Task: estimate the DFT (PBEsol) result for K4Sb3 [Cmcm].
Answer: formation enthalpy -0.47 eV per atom

Task: estimate the r2SCAN meta-GGA result for lead zirconium tin oxide (Pb₂ZrSnO₆) [P4/mmm] (remark: doubtful: it includes the strain energy of another functional's geometry).
Answer: formation enthalpy -2.19 eV per atom

Q: What does PET-OMAD-S (machine-learned potential) give for beryllium zinc selenide (BeZn₄Se₅) [I4̄m2]?
A: The formation enthalpy is -0.69 eV per atom.

Q: What does r2SCAN meta-GGA give for KLiTa2O6 [R32]?
A: The formation enthalpy is -2.86 eV per atom.

Q: What does DFT (PBEsol) give for NbSiC₂ [R3m]?
A: The formation enthalpy is 0.12 eV per atom.

Task: estimate the DFT-LDA result for TiSi₅N₈ [I4̄].
Answer: formation enthalpy -1.34 eV per atom

Q: What does MACE-MPA-0 (machine-learned potential) give for BaHfO2S [P4/mmm]?
A: The formation enthalpy is -2.85 eV per atom.

Task: estimate the AM05 result for In2GaAlSb4 [R3m] (remark: doubtful: it includes the strain energy of another functional's geometry).
Answer: formation enthalpy -0.08 eV per atom

Q: What does DFT-LDA give for CGe₄Si₇ [Cm] (remark: doubtful: it includes the strain energy of another functional's geometry)?
A: The formation enthalpy is 0.19 eV per atom.

Task: estimate the PBE+D3(BJ) result for W4Se5Te3 [P3m1].
Answer: formation enthalpy -0.36 eV per atom

Task: estimate the PBE+U result for Na4Co3O6 [Cm].
Answer: formation enthalpy -1.50 eV per atom

Q: What does DFT (PBEsol) give for hafnium(III) nitride [P6₃mc]?
A: The formation enthalpy is -1.44 eV per atom.
As measured, HfN (Fm-3m) has a formation enthalpy of -371 kJ/mol.